When a C atom (bonded to 2 H, O and C) of intact adsorbed EtOH on pristine GaAs (110) facet (surface coverage 0.74 nm⁻²) is calculated with r2SCAN ΔSCF on r2SCAN+rVV10 geometries (remark: its lab check passed, but had no case like this; less sure, as electrons probably drifted into a level that the hole pulls down), the binding energy Eb of the carbon 1s level with respect to the vacuum level of the surface without adsorbates (calibrated to one measured line) is 291.95 eV.
When dissociative electron capture by gaseous TaOI₂ to give TaI₂ + O⁻ is calculated with CCSD(T)//ωB97X-D3(BJ) (remark: not checked against measurements; a ground state's spin is unsure), the thermochemical threshold Eth(0 K) is 6.81 eV.
We ran RPBE + Boltzmann transport on CrB-type NbB (Cmcm) (remark: the same calculation in r2SCAN missed its lab check) and found that its ρph along the a axis at 673 K is 35.2 μΩ cm, its phonon-limited electrical resistivity along b at 673 K is 24.8 μΩ cm, its c-axis phonon-limited resistivity at 673 K is 23.1 μΩ cm and its direction-averaged phonon-limited resistivity at 673 K is 26.8 μΩ cm.
When the reaction [C2H3O2]* + HfCp(NMe2)3 → NMe2* + [C2H3O2]Hf(C5H5)(NMe2)2* (HfCp(NMe2)3 = (cyclopentadienyl)tris(dimethylamido)hafnium) at a full inhibitor layer of acetic acid (bound by AcOH → C2H3O2* + ½ H2; 7.6 per nm²) on bare Ru(0001) surface (in-plane cell area 1.57 nm², pressure of the gas 10 Pa) is calculated with transition-state theory on rev-vdW-DF2//r2SCAN+rVV10 (remark: not checked against measurements; from a constrained structure, not a true saddle; the final products' energy is unknown; with estimated vibrations), the base-10 logarithm of the per-site net rate in s⁻¹ at 150 °C, assuming no competing reactions is -70.9, the base-10 logarithm of the per-site net rate in s⁻¹ at 250 °C, assuming no competing reactions is -58.7 and the base-10 logarithm of the per-site net rate in s⁻¹ at 350 °C, assuming no competing reactions is -50.3.
We ran r²SCAN on Ga-doped Ge (Fd-3m, 2.0×10²⁰ cm⁻³, 0.463 at.% substitutional Ga) (periodic dopants in the neutral charge state, undoped r2SCAN lattice vectors, spin-orbit effects omitted, bottom of the conduction band taken at L) (remark: not checked against measurements) and found that its position of the Γ conduction-band minimum relative to Ec before doping is -0.061 eV, its change in Γ-valley energy upon doping, measured from the conduction band edge is 0.006 eV, its height of the valley at 0.81 of the Γ-to-X distance above the bottom of the conduction band in the pure host is 0.346 eV and its change from undoped to doped in the band-edge-referenced energy of the conduction valley 0.81 of the way from the zone centre to X is -0.004 eV.
We ran optB88-vdW//rev-vdW-DF2 on a layer of adsorbed NH₃ on Si-terminated hexagonal MoSi₂(101̄1) (slab area 1.07 × 10⁻¹⁴ cm² per cell) (remark: not checked against measurements; at best metastable in rev-vdW-DF2) and found that its adsorption energy per adsorbate averaged over the adlayer, 3.7 per square nanometre, negative if bound is -0.45 eV.
When H_i in a-In-Ga-O (In:Ga = 1:2) (simulation cell of 180 atoms, sample ID 6) is calculated with HSE06 (relaxed in HSE06) (remark: a learned potential made the glass; the activation energy is too high, to judge by measurements), the percolation threshold energy for long-range hopping above the most stable site, charge state +1 is 1.25 eV.
We ran scalar-relativistic r2SCAN on the Na–Tl pair (neutral atoms, isolated) (lowest electronic state found, classical scattering, repulsive part of the potential, Na projectile on a stationary Tl target, lab-frame energy) (remark: not checked against measurements) and found that its Sn(E = 111 eV) is 79.6 eV Å², its Sn(E = 334 eV) is 144 eV Å², its Sn(E = 1112 eV) is 244 eV Å² and its Sn(E = 3337 eV) is 363 eV Å².